First-principles data

According to PBEsol on r2SCAN geometries, one impact of a neutral 50 eV Ar atom on adsorbate-free buckled-dimer Si(100)-p(2×2) surface (normal impact on a slab at 0 K, aimed 0.1 Å away from the topmost Si, with a top Si atom 0.10 Å off the incident axis and another Si, 1.4 Å deep, 1.82 Å off it) (remark: not checked against measurements; a longer run might end differently; one trajectory, not a mean) has a lasting change in total energy on going from the undisturbed target and free incident particle to the relaxed target plus any departed particles at rest of 3.49 eV.